Simulation summary

Q: What does r²SCAN+rVV10 give for Pmmn CuTe(001) on P63/mmc Ru(0001)?
A: The W_sep is 1.78 J/m^2, the shortest interfacial contact distance is 2.67 Å and the work function of CuTe minus that of Ru is -0.483 eV.

Q: What does r²SCAN+rVV10 give for P63/mcm Hf5Si3(10-10) on P4/mmm NbRu(101)?
A: The W_sep is 4.85 J/m^2, the shortest interfacial contact distance is 2.39 Å and the work function of Hf5Si3 minus that of NbRu is 0.0142 eV.

Q: What does r²SCAN+rVV10 give for the orthorhombic Cu2GeTe3(101)/zircon-type GdVO4(100) interface (remark: this method failed a lab check: work of separation)?
A: The W_sep is 0.639 J/m^2.

Q: What does r²SCAN+rVV10 give for the orthorhombic BaZnOS(010)/zinc-blende AlSb(100) interface, coincidence cell 2?
A: The W_sep is 0.665 J/m^2, the shortest interfacial contact distance is 2.32 Å and the interface dipole (ID) is -1.28 eV.